Ge₂Sc (space group Fmmm, no. 69) by MACE-MPA-0 (machine-learned potential) (remark: doubtful: it relaxed to a cell whose proportions differ from the given one's by over 8%) → volume 19 Å³/atom
SrSnS₃ (space group Pnma, no. 62) by r2SCAN meta-GGA → volume 24 Å³/atom